First-principles data

PBEsol run on clean, 2×1-reconstructed (001) face of silicon, band of the antisymmetric stretch of H bonded to two Si (one mode per cell) at the reacting site after the step Si2H6(g) → Si2H5* + H* (at the two atoms of one dimer (bare Si and bare Si)), slab model with a cell area of 2.4 nm² (remark: the product may have lower forms) finished: harmonic wavenumber = 1724 cm-1
r2SCAN+rVV10//rev-vdW-DF2 run on reaction of adsorbed cyclo[CCHCHCHCHCH] with adsorbed O to adsorbed cyclo[CCCHCHCHCH] and OH on Rh(211) (remark: not checked against measurements; the slab's lower magnetic state isn't used) finished: reaction energy (each species adsorbed separately) = 0.08 eV
LDA run on polar orthorhombic (Pca21) ZrO2 with Ca on 3.12% of the cation sites and compensating vacancies on 1.56% of the O sites, (001) layer under equibiaxial strain of -1%, one Zr31CaO63 special quasi-random cell, domain-wall-free switching through Pbcm with oxygen displaced across the cation layers (remark: not checked against measurements) finished: switching barrier = 137.9 meV per formula unit, energy of the reversed state relative to the start, with the dopants left in place = -0.1 meV per formula unit, spontaneous polarization (half the charge switched along c) = 65.4 μC/cm²
transition-state theory on ωB97M-V//PBE0-D3(BJ) run on the gas-phase reaction Sc(MeCp)3 + H2O → Sc(MeCp)2(OH) + MeCpH (remark: not checked against measurements; the reactants first form a complex; the barrier from the reactants' complex may be much higher) finished: log10 of the rate per molecule in s⁻¹ under 100 Pa of the co-reactant (200 °C) = 4.0, log10 of the rate per molecule in s⁻¹ under 100 Pa of the co-reactant (300 °C) = 3.8, log10 of the rate per molecule in s⁻¹ under 100 Pa of the co-reactant (400 °C) = 3.6
r2SCAN run on tantalum at the Σ7 (21-30)[0001] symmetric tilt grain boundary in hcp ruthenium, most compressed Ru substitutional site, solute coverage 1/0.61 nm⁻² (remark: this method missed its lab check) finished: segregation energy from a substitutional site in bulk Ru (negative if bound) = -0.21 eV
r2SCAN-D4/SMD//B3LYP-D4 with 12 explicit outer waters run on the aqueous equilibrium [Ni(H2O)6]²⁺ + HO2⁻ ⇌ [Ni(HO2)(H2O)5]⁺ + H2O, ligand, in any protonation state: peroxide (remark: the same calculation in ωB97M-V/SMD missed its lab check; the method's mean absolute error on like measurements is 1.9 log units) finished: log10 of the binding constant at 25 °C = 5.8
transition-state theory on optB88-vdW//r2SCAN+rVV10 run on bare (110) face of molybdenum, reaction MoOCl4 → MoOCl3* + Cl* at a full inhibitor layer of ethanol (bound by EtOH → C2H5O* + ½ H2; 5.9 per nm²), less one molecule per cell,, A = 1.54 nm², P = 10 Pa (remark: not checked against measurements; an upper limit; other bonds change too; the adsorbed precursor is ionized, so this holds only at about one per cell; the inhibitors move aside, over an unknown barrier; the reference layer relaxed to a lower form; with estimated vibrations) finished: log10 of the net rate per site in s⁻¹, ignoring competing reactions (250 °C) = 4.2, log10 of the net rate per site in s⁻¹, ignoring competing reactions (400 °C) = 4.1, log10 of the net rate per site in s⁻¹, ignoring competing reactions (550 °C) = 4.1
r2SCAN-D4//ωB97X-D3(BJ) run on gas-phase abstraction Ni(acac)2 + CH3 → Ni(CH3C(O)CHC(CH2)O)(acac) + CH4, acac: acetylacetonate (remark: the same calculation in ωB97M-V missed its lab check on activation energies; a ground state's spin is unsure) finished: activation enthalpy at 298 K (from separated reactants, quartet path) = 21.4 kJ/mol
transition-state theory on r2SCAN+rVV10 run on a-Al2O3 with an OH site density of 7.2 sites/nm², reaction [C4H9O3P]H* + MoO2Cl2 → [C4H9O3P]MoO2Cl* + HCl at a full inhibitor layer of butylphosphonic acid (bound by BuPO3H2 + OH* → PC4H10O3* + H2O; 5.4 per nm²), less one molecule per cell,, A = 1.11 nm², P = 10 Pa (remark: not checked against measurements; no saddle was found; one patch of a glass that a learned potential made; the products lie above the transition state; the reference layer relaxed to a lower form; the slab has a lower form; with estimated vibrations) finished: log10 of the reaction probability per collision (400 °C) = -2.7
r2SCAN + T-matrix and Boltzmann transport run on zinc-blende Ge0.5Si0.5, H at an interstitial site, ordered approximant, net defect charge -1 e, e-ph scattering omitted (remark: this method missed its lab check on dopants that give free carriers; the real, disordered material conducts heat much less well) finished: lattice thermal conductivity at 300 K (1e17 defects/cm³) = 128 W/(m K), lattice thermal conductivity at 300 K (1e18 defects/cm³) = 127 W/(m K), lattice thermal conductivity at 300 K (1e19 defects/cm³) = 119 W/(m K), lattice thermal conductivity at 300 K (1e20 defects/cm³) = 81.5 W/(m K), lattice thermal conductivity at 300 K (1e21 defects/cm³) = 34.7 W/(m K)
PBEsol on HSE06 geometries run on α-quartz SiO2 in P3221, No. 154, Ge at the Si position adjacent to an O vacancy defect, charge +1, spin 1/2, about C1 symmetry, nucleus: O with 1 Si at 1.61 Å and 1 Ge at 1.75 Å, 1.75 Å from the atom with the most spin, the highest in isotropic coupling's size of 3 such (remark: this charge is never the stable one) finished: isotropic ¹⁷O hyperfine coupling a = -92.8 MHz, axial ¹⁷O hyperfine coupling b (A∥ = a + 2b) = -14.5 MHz, quadrupole coupling eQVzz/h of ¹⁷O = -6.26 MHz, net spin on the atom (in its Voronoi cell) = 0.094 electrons
B2GP-PLYP-D3(BJ)//ωB97X-D3(BJ) run on gas-phase dissociative ionization e⁻ + ZrMeF3 → ZrF3⁺ + CH3 + 2 e⁻ (remark: not checked against measurements) finished: thermochemical threshold energy at 0 K = 11.06 eV
rev-vdW-DF2//r2SCAN+rVV10 run on bare (0001) face of cobalt, reaction MoOF4 → MoF4* + O*, 0.84 nm² periodic slab model (remark: not checked against measurements; a structure isn't fully relaxed) finished: reaction energy (from the separated reactants to the adsorbed products) = -1.13 eV
r2SCAN run on amorphous oxide with a metal composition of In:Ga:Zn = 1:1:4, nearest metal to an H on metal at interstitial H (charge -1) (remark: such values missed their lab check; a learned potential made the glass; some sites include a lasting rearrangement of the glass; most sites probably have a lower form) finished: size of the quadrupole coupling C_Q of ⁶⁷Zn (mean over 10 sites where that is Zn) = 20.7 MHz, size of the quadrupole coupling C_Q of ⁶⁷Zn (lowest of 10 sites where that is Zn) = 9.2 MHz, size of the quadrupole coupling C_Q of ⁶⁷Zn (highest of 10 sites where that is Zn) = 36.1 MHz, scatter (1σ) of the size of the quadrupole coupling C_Q of ⁶⁷Zn (over 10 sites where that is Zn) = 8.5 MHz, size of the quadrupole coupling C_Q of ⁷¹Ga (mean over 4 sites where that is Ga) = 23.8 MHz, size of the quadrupole coupling C_Q of ⁷¹Ga (lowest of 4 sites where that is Ga) = 20.5 MHz
DD-RSH-CAM run on Dy2O3 in Ia-3, No. 206, W at an interstitial site (remark: a lower state may be missing; a further charge may be stable; this method missed its lab check) finished: highest stable charge = 6 e, lowest stable charge = 0.00 e
transition-state theory on rev-vdW-DF2//r2SCAN+rVV10 run on amorphous Si2N2O with 1.7 NH2, 3.4 OH and 3.4 NH per nm², reaction O-H* + PCl3 → O-PCl2* + HCl, 1.18 nm² cell, gas at 10 Pa (remark: this method missed its lab check on sticking probabilities; its edge-sharing tetrahedra may be unusually reactive; one patch of a glass that a learned potential made; the adsorbed by-product has given its proton to another atom; the slab has a lower form; with estimated vibrations) finished: log10 of the net rate per site in s⁻¹, ignoring competing reactions (150 °C) = -7.2, log10 of the net rate per site in s⁻¹, ignoring competing reactions (250 °C) = -6.1, log10 of the net rate per site in s⁻¹, ignoring competing reactions (350 °C) = -5.2, log10 of the net rate per site in s⁻¹, ignoring competing reactions (450 °C) = -4.7
rev-vdW-DF2 run on stack of α-In2Se3 (fourfold side down), α-In2Se3 (fourfold side up) and α-In2Se3 (fourfold side down) (bottom to top) in AbBcA CbAaC BcCaB stacking, site letters run upward through the stack, cations lowercase and anions uppercase (remark: not checked against measurements) finished: valence band maximum relative to the vacuum above = -6.429 eV, conduction band minimum relative to the vacuum above = -6.082 eV
r2SCAN with semicore states run on low-density non-crystalline InGaZnO4 (mass density 5.53 g/cm³), O atom (bonded to 2 In, 1 Ga and 1 Zn at 1.98 to 2.30 Å), defect-free, melt-quenched sample 7 (remark: such values missed their lab check; a learned potential made the glass) finished: quadrupole coupling C_Q of ¹⁷O = 3.09 MHz
rev-vdW-DF2 run on atomic O adsorbed on Sc/Si-terminated ScSi(010) (axes c < a < b) (remark: the program warned about an electronic state) finished: net Bader charge on the adsorbate = -1.22 e, work function change on adsorption (one adsorbate per 1.16 nm²) = 0.41 eV, highest harmonic wavenumber of the adsorbate = 492 cm-1
ωB97M-V//ωB97X-D3(BJ) run on dissociation of MoCl2Br into MoCl2 and Br in the gas phase (remark: not checked against measurements) finished: bond dissociation energy at 0 K = 3.23 eV
r2SCAN run on SiC in P63mc, No. 186, Na_i at the 30° Si-core Shockley partial in the basal plane, 4H polytype, Burgers vector 1/3⟨1-100⟩, line along ⟨11-20⟩, glide plane (0001), core structure: glide set, with its core atoms paired along the line, one defect per 12.3 Å of line finished: distance from Na to its nearest atom (in the bulk, charge +1) = 2.09 Å, Löwdin charge of Na (in the bulk, charge +1) = 0.82 e
r2SCAN with semicore states run on amorphous oxide with a metal composition of In:Ga:Zn = 1:3:2, O atom (bonded to 2 Ga and 1 Zn at 1.83 to 2.02 Å) (the higher in coupling of 2 such), defect-free, melt-quenched sample 5 (remark: such values missed their lab check; a learned potential made the glass) finished: quadrupole coupling C_Q of ¹⁷O = 6.06 MHz
r2SCAN run on InP in F-43m, No. 216, uniaxial tension along [100] superimposed on a constant hydrostatic pressure of 8 GPa, other stress components relaxed, stress and strain relative to the hydrostatic state finished: true tensile stress (at 15% tensile strain) = 12.2 GPa, true tensile stress (at 17.5% tensile strain) = 14.7 GPa
r2SCAN run on Os in P63/mmc, free-standing 0.95 nm diameter [10-10] nanowire, 24 atoms per repeat (remark: not checked against measurements; magnetic here, unlike the bulk, perhaps spuriously) finished: excess energy over the bulk crystal (0 K) = 1.479 eV/atom, excess energy per nominal surface area (0 K) = 4.01 J/m²